Calculated properties

NiMgO2 (space group R-3m, #166) was studied in HSE03, where its total magnetic moment per atom equals 0.50 μ_B/atom.